Simulation summary

formula & space group & case & method & result \\
\hline
CsNiC$_2$N$_2$Br & I4/mmm, No. 139 & - & PBEsol+DMFT & largest persistent d-electron local moment in the paramagnet 1.791 Bohr magnetons; maximum instantaneous local moment of a d shell 1.865 Bohr magnetons \\
Zr$_2$Ti$_3$CrN$_6$ (zirconium titanium chromium nitride) & C2/m, No. 12 & - & PBEsol+DMFT & largest persistent d-electron local moment in the paramagnet 1.751 Bohr magnetons; maximum instantaneous local moment of a d shell 2.376 Bohr magnetons \\
Mo$_3$S$_2$SeTe$_3$ & Cm, No. 8 & vanadium at the Mo position (next to 1 S, 2 Se and 3 Te), site fraction 1/15 & PBEsol+DMFT & largest persistent d-electron local moment in the paramagnet 0.158 Bohr magnetons; maximum instantaneous local moment of a d shell 1.837 Bohr magnetons \\
ScCo$_2$ZnGe$_2$ (scandium cobalt zinc germanide) & P$\bar{3}$m1, No. 164 & (11$\bar{2}$0) surface plane, slab thickness = 4.0 Å & PBEsol+DMFT & largest persistent d-electron local moment in the paramagnet 0.365 Bohr magnetons; maximum instantaneous local moment of a d shell 1.435 Bohr magnetons; quasiparticle mass enhancement 1.508 \\
Mn4GeS8 & R-3m & neutral N interstitial, 26-atom cell & PBEsol+DMFT & largest persistent d-electron local moment in the paramagnet 3.883 Bohr magnetons; maximum instantaneous local moment of a d shell 4.008 Bohr magnetons \\
NiAuSn8Sb10 & Cmmm & - & PBEsol+DMFT & largest persistent d-electron local moment in the paramagnet 0.120 Bohr magnetons; maximum instantaneous local moment of a d shell 0.986 Bohr magnetons; quasiparticle mass enhancement 1.055 \\
C15 TaCo2 & Fd-3m & Al substituting for Co, 1 in 16 & PBEsol+DMFT & largest persistent d-electron local moment in the paramagnet 0.247 Bohr magnetons; maximum instantaneous local moment of a d shell 1.499 Bohr magnetons \\
Fe2PdNi6 & - & (001) film, about 7 Å thick (on the ordered crystal's own axes) & PBEsol+DMFT & largest persistent d-electron local moment in the paramagnet 2.605 Bohr magnetons; maximum instantaneous local moment of a d shell 2.793 Bohr magnetons \\